Calculated properties

m-HfO2, Ti–Y defect pair (Ti_{Hf}–Y_{Hf}), in its lowest form at each charge
functional: DFT-HSE06
remark: the pair may not be bound; the supercell may bias an open shell's anisotropy; not checked against measurements
change in formation energy at a hydrostatic volume change of -1.5% (charge -3, Fermi level at the valence band top): 252 meV
change in formation energy at a hydrostatic volume change of +1.5% (charge -3, Fermi level at the valence band top): -212 meV
change in formation energy at -2% biaxial strain in the (001) plane (charge -3, Fermi level at the valence band top): 604 meV
change in formation energy at +2% biaxial strain in the (001) plane (charge -3, Fermi level at the valence band top): -528 meV
change in formation energy at -1% strain under uniaxial stress along [100] (charge -3, Fermi level at the valence band top): 193 meV
change in formation energy at +1% strain under uniaxial stress along [100] (charge -3, Fermi level at the valence band top): -194 meV

Zn_4/MgO(100) (clean surface), lowest heaped or upright form
functional: r2SCAN+rVV10
shortest Zn-Zn distance within the cluster: 2.53 Å
shortest distance to a surface O atom: 2.06 Å
net Bader charge on the cluster: -0.11 e
net Hirshfeld spin moment on the cluster: 0.0 μB
adhesion energy against the free cluster frozen in this shape (positive if bound): 1.03 eV

In-Ga-Zn oxide (amorphous, 2:3:1 metal atomic ratio), Zn atom (bonded to 4 O; 3.51 Å from the defect) at an O vacancy holding one H (charge -1; as H on metal; the missing O was bonded to 1 In, 2 Ga and 1 Zn; nearest metals Ga at 1.6 Å, Ga at 1.8 Å, Zn at 2.5 Å, In at 2.8 Å and Ga at 3.3 Å)
functional: DFT-r2SCAN
remark: such values missed their lab check; a learned potential made the glass; metals trap two of the electrons, and in HSE06 such forms are almost never as stable as charge +1
quadrupole coupling C_Q of ⁶⁷Zn: -20.0 MHz
field-gradient asymmetry η: 0.74

protonolysis channel of the gas-phase Al(CH3)2Cl + (CH3)2NNH2 reaction leading to Al(CH3N(CH3)NH)(CH3)Cl + CH4
functional: transition-state theory with Eckart tunneling on PW6B95-D3(BJ)//ωB97X-D3(BJ)
remark: the same calculation in ωB97M-V missed its lab check on rates
log10 of the rate constant in cm³ molecule⁻¹ s⁻¹ (100 °C, high-pressure limit): -17.2
log10 of the rate constant in cm³ molecule⁻¹ s⁻¹ (200 °C, high-pressure limit): -16.9
log10 of the rate constant in cm³ molecule⁻¹ s⁻¹ (300 °C, high-pressure limit): -16.6
log10 of the rate constant in cm³ molecule⁻¹ s⁻¹ (400 °C, high-pressure limit): -16.4